Calculated properties

1. MnSbPoO6 [Cc, #9]: r2SCAN+U electrons per atom (filled shells, Po 6p) 1.6, band centre from the valence band top (filled shells, Po 6p) -5.57 eV, electrons per atom (filled shells, O 2p) 5.0, band centre from the valence band top (filled shells, O 2p) -3.57 eV
2. Sr2PtHfO6 [P2_1/c, #14]: r²SCAN electrons per atom (filled shells, Pt 5d) 7.6, band centre from the valence band top (filled shells, Pt 5d) -3.84 eV, electrons per atom (filled shells, Hf 5d) 1.9, band centre from the valence band top (filled shells, Hf 5d) -3.94 eV, electrons per atom (filled shells, O 2p) 5.1, band centre from the valence band top (filled shells, O 2p) -3.09 eV
3. CuAl2AsSe2 [I-4m2, #119]: r²SCAN electrons per atom (filled shells, Cu 3d) 9.8, band centre from the valence band top (filled shells, Cu 3d) -1.60 eV, electrons per atom (filled shells, Al 3p) 1.7, electrons per atom (filled shells, As 4s) 1.4, band centre from the valence band top (filled shells, As 4s) -11.61 eV, electrons per atom (filled shells, As 4p) 4.0
4. Cs2CdMnCl6 [Fm-3m, #225]: r2SCAN+U+rVV10 electrons per atom (filled shells, Cs 5p) 6.0, band centre from the valence band top (filled shells, Cs 5p) -6.64 eV, electrons per atom (filled shells, Cd 4d) 10, band centre from the valence band top (filled shells, Cd 4d) -7.55 eV, electrons per atom (filled shells, Mn 3d) 5.2, band centre from the valence band top (filled shells, Mn 3d) -3.02 eV
5. La2Au15Sn2 [R-3m]: r²SCAN electrons per atom (filled shells, La 5d) 2.0, band centre from the Fermi level (filled shells, La 5d) -3.23 eV, electrons per atom (filled shells, La 4f) 0.2, band centre from the Fermi level (filled shells, La 4f) -2.55 eV, electrons per atom (filled shells, Au 5d) 9.7, band centre from the Fermi level (filled shells, Au 5d) -4.57 eV
6. LaGaSnGe [Pmmm, #47]: r²SCAN electrons per atom (filled shells, Ge 4s) 1.5, band centre from the Fermi level (filled shells, Ge 4s) -7.95 eV, electrons per atom (filled shells, Ge 4p) 2.5, band centre from the Fermi level (filled shells, Ge 4p) -2.46 eV
7. MgPaUO6 [P-31c, #163]: r²SCAN electrons per atom (filled shells, Pa 6d) 1.5, band centre from the valence band top (filled shells, Pa 6d) -4.72 eV, electrons per atom (filled shells, Pa 5f) 1.4, band centre from the valence band top (filled shells, Pa 5f) -3.48 eV, electrons per atom (filled shells, U 6d) 1.5, band centre from the valence band top (filled shells, U 6d) -4.86 eV
8. La8CO4N3 [R-3m, #166]: r²SCAN electrons per atom (filled shells, La 5d) 1.5, band centre from the Fermi level (filled shells, La 5d) -2.84 eV, electrons per atom (filled shells, La 4f) 0.2, band centre from the Fermi level (filled shells, La 4f) -2.74 eV, electrons per atom (filled shells, C 2p) 3.1, band centre from the Fermi level (filled shells, C 2p) -1.45 eV
9. La3Ag3Bi4 [I-43d, #220]: r2SCAN+rVV10 electrons per atom (filled shells, La 5d) 2.1, band centre from the valence band top (filled shells, La 5d) -2.10 eV, electrons per atom (filled shells, La 4f) 0.2, band centre from the valence band top (filled shells, La 4f) -1.36 eV, electrons per atom (filled shells, Ag 4d) 9.7, band centre from the valence band top (filled shells, Ag 4d) -5.20 eV
10. NbCrSi4 [C2/m, #12]: r²SCAN electrons per atom (filled shells, Nb 4d) 4.7, band centre from the Fermi level (filled shells, Nb 4d) -2.66 eV, electrons per atom (filled shells, Cr 3d) 5.5, band centre from the Fermi level (filled shells, Cr 3d) -1.95 eV, electrons per atom (filled shells, Si 3p) 2.7, band centre from the Fermi level (filled shells, Si 3p) -4.35 eV
11. Mn3CAs [Cmcm, #63]: r²SCAN electrons per atom (filled shells, Mn 3d) 5.6, band centre from the Fermi level (filled shells, Mn 3d) -2.85 eV, electrons per atom (filled shells, C 2p) 3.6, band centre from the Fermi level (filled shells, C 2p) -4.49 eV, electrons per atom (filled shells, As 4s) 1.7, band centre from the Fermi level (filled shells, As 4s) -12.17 eV
12. Mg6PtAg2 [P-3m1]: r²SCAN electrons per atom (filled shells, Pt 5d) 9.5, band centre from the Fermi level (filled shells, Pt 5d) -3.11 eV, electrons per atom (filled shells, Ag 4d) 9.9, band centre from the Fermi level (filled shells, Ag 4d) -5.46 eV
13. VWIrPt [Pmmm, #47]: r²SCAN electrons per atom (filled shells, Pt 5d) 8.7, band centre from the Fermi level (filled shells, Pt 5d) -4.65 eV
14. Zr2BSe [R-3m, #166]: r²SCAN electrons per atom (filled shells, Zr 4d) 2.9, band centre from the Fermi level (filled shells, Zr 4d) -2.83 eV, electrons per atom (filled shells, B 2p) 2.6, band centre from the Fermi level (filled shells, B 2p) -2.02 eV, electrons per atom (filled shells, Se 4p) 4.6, band centre from the Fermi level (filled shells, Se 4p) -4.55 eV
15. sodium barium niobate [P4bm, #100]: r²SCAN electrons per atom (filled shells, Ba 5p) 5.9, band centre from the valence band top (filled shells, Ba 5p) -10.82 eV, electrons per atom (filled shells, Nb 4d) 2.5, band centre from the valence band top (filled shells, Nb 4d) -3.62 eV, electrons per atom (filled shells, O 2p) 4.9, band centre from the valence band top (filled shells, O 2p) -2.21 eV
16. C20H30Cl2O2P2Pt [P-1, #2]: r2SCAN+rVV10 electrons per atom (filled shells, Pt 5d) 8.8, band centre from the valence band top (filled shells, Pt 5d) -1.79 eV, electrons per atom (filled shells, H 1s) 0.6, band centre from the valence band top (filled shells, H 1s) -4.85 eV, electrons per atom (filled shells, C 2p) 3.0, band centre from the valence band top (filled shells, C 2p) -4.35 eV
17. BaCr2(SeO3)4 [P-1]: r2SCAN+U electrons per atom (filled shells, Ba 5p) 5.9, band centre from the valence band top (filled shells, Ba 5p) -10.93 eV, electrons per atom (filled shells, Cr 3d) 4.1, band centre from the valence band top (filled shells, Cr 3d) -2.05 eV, electrons per atom (filled shells, Se 4p) 2.1, band centre from the valence band top (filled shells, Se 4p) -5.31 eV
18. YZrMn4Ge4 [P4/mmm]: r²SCAN electrons per atom (filled shells, Ge 4s) 1.4, band centre from the Fermi level (filled shells, Ge 4s) -9.47 eV, electrons per atom (filled shells, Ge 4p) 3.3, band centre from the Fermi level (filled shells, Ge 4p) -3.50 eV
19. FeV(P2O7)2 [P1, #1]: r2SCAN+U electrons per atom (filled shells, Fe 3d) 5.6, band centre from the valence band top (filled shells, Fe 3d) -5.58 eV, electrons per atom (filled shells, V 3d) 2.8, band centre from the valence band top (filled shells, V 3d) -4.55 eV, electrons per atom (filled shells, P 3p) 1.1, band centre from the valence band top (filled shells, P 3p) -5.48 eV
20. Ag5VS4F2 [Amm2, #38]: r²SCAN electrons per atom (filled shells, Ag 4d) 9.8, band centre from the valence band top (filled shells, Ag 4d) -2.99 eV, electrons per atom (filled shells, V 3d) 3.5, band centre from the valence band top (filled shells, V 3d) -2.64 eV, electrons per atom (filled shells, S 3p) 4.7, band centre from the valence band top (filled shells, S 3p) -3.27 eV
21. Sb2TeS2 [R3m, #160]: r2SCAN+rVV10 electrons per atom (filled shells, Sb 5s) 1.9, band centre from the valence band top (filled shells, Sb 5s) -8.48 eV, electrons per atom (filled shells, Sb 5p) 2.5, electrons per atom (filled shells, Te 5s) 1.9, band centre from the valence band top (filled shells, Te 5s) -11.04 eV, electrons per atom (filled shells, Te 5p) 4.1
22. YSc2Cu2 [Cmcm, #63]: r²SCAN electrons per atom (filled shells, Y 4d) 2.3, band centre from the Fermi level (filled shells, Y 4d) -1.80 eV, electrons per atom (filled shells, Sc 3d) 1.9, band centre from the Fermi level (filled shells, Sc 3d) -1.34 eV, electrons per atom (filled shells, Cu 3d) 9.7, band centre from the Fermi level (filled shells, Cu 3d) -3.26 eV
23. C22H28Br2N4O2PtS2 [P-1]: r2SCAN+rVV10 electrons per atom (filled shells, N 2p) 3.5, band centre from the valence band top (filled shells, N 2p) -6.26 eV, electrons per atom (filled shells, H 1s) 0.7, band centre from the valence band top (filled shells, H 1s) -5.75 eV, electrons per atom (filled shells, Pt 5d) 8.8, band centre from the valence band top (filled shells, Pt 5d) -1.80 eV
24. LuBr3 [R-3]: r2SCAN+rVV10 electrons per atom (filled shells, Lu 5d) 1.8, electrons per atom (filled shells, Lu 4f) 14, band centre from the valence band top (filled shells, Lu 4f) -3.40 eV, electrons per atom (filled shells, Br 4p) 5.3, band centre from the valence band top (filled shells, Br 4p) -1.43 eV
25. ScNi4P3 [P4/mmm, #123]: r²SCAN electrons per atom (filled shells, Sc 3d) 2.0, band centre from the Fermi level (filled shells, Sc 3d) -2.89 eV, electrons per atom (filled shells, Ni 3d) 8.9, band centre from the Fermi level (filled shells, Ni 3d) -2.56 eV, electrons per atom (filled shells, P 3p) 3.8, band centre from the Fermi level (filled shells, P 3p) -5.64 eV
26. RaCdAs2O7 [P-1, #2]: r²SCAN electrons per atom (filled shells, O 2p) 5.1, band centre from the valence band top (filled shells, O 2p) -2.11 eV
27. PuTcF7 [P2_1, #4]: r2SCAN+U electrons per atom (filled shells, Pu 6d) 0.9, band centre from the valence band top (filled shells, Pu 6d) -6.13 eV, electrons per atom (filled shells, Pu 5f) 5.1, band centre from the valence band top (filled shells, Pu 5f) -0.60 eV, electrons per atom (filled shells, Tc 4d) 4.5, band centre from the valence band top (filled shells, Tc 4d) -4.70 eV
28. RbBr·H2O [Pmma, #51]: r2SCAN+rVV10 electrons per atom (filled shells, Br 4p) 5.7, band centre from the valence band top (filled shells, Br 4p) -0.33 eV
29. Np3Te4 [I-43d, #220]: r2SCAN+rVV10 electrons per atom (filled shells, Np 6d) 2.1, electrons per atom (filled shells, Np 5f) 4.3, band centre from the Fermi level (filled shells, Np 5f) -1.55 eV, electrons per atom (filled shells, Te 5s) 1.6, band centre from the Fermi level (filled shells, Te 5s) -12.22 eV, electrons per atom (filled shells, Te 5p) 4.3
30. ytterbium stannate [Fd-3m, #227]: r²SCAN electrons per atom (filled shells, Yb 5d) 1.1, band centre from the valence band top (filled shells, Yb 5d) -2.81 eV, electrons per atom (filled shells, Yb 4f) 13.1, band centre from the valence band top (filled shells, Yb 4f) -1.35 eV, electrons per atom (filled shells, Sn 5s) 0.6, band centre from the valence band top (filled shells, Sn 5s) -6.33 eV
31. Mg4IrPd3 [P4/mmm]: r²SCAN electrons per atom (filled shells, Ir 5d) 8.7, band centre from the Fermi level (filled shells, Ir 5d) -2.02 eV, electrons per atom (filled shells, Pd 4d) 9.6, band centre from the Fermi level (filled shells, Pd 4d) -3.20 eV
32. LaRuSn2 [P2_1/m, #11]: r²SCAN electrons per atom (filled shells, Sn 5s) 1.3, band centre from the Fermi level (filled shells, Sn 5s) -7.80 eV, electrons per atom (filled shells, Sn 5p) 2.6, band centre from the Fermi level (filled shells, Sn 5p) -2.87 eV